Simulation summary

- IrPt2NiSi4 [Pm], +1.5% biaxial strain in the (100) plane: PET-OMat-S (machine-learned potential) energy relative to the unstrained structure 6.217 meV/atom, mean in-plane stress σ_∥ (positive = tensile) 4.505 GPa